Computed values

Calculations on TaW2N3 (No. 164) (fixed TaNb2N3 cell) with GGA-PBE yield a D(E) averaged from about 0.2 eV below to about 0.2 eV above EF of 0.507 states/eV per atom.
Calculations on strontium (Sr) (No. 229) with LDA (VWN) yield a D(E) averaged from about 0.2 eV below to about 0.2 eV above EF of 1.075 states/eV per atom and an average vF of 2.941 10⁵ m/s.
Calculations on InBAsBi (No. 160) with r²SCAN yield a D(E) averaged from about 0.2 eV below to about 0.2 eV above EF of 0.037 states/eV per atom.
With LDA, we obtain for W3Mo2 (No. 69) ((100)-plane biaxial strain: -3.6%) a D(E) averaged from about 0.2 eV below to about 0.2 eV above EF of 0.543 states/eV per atom.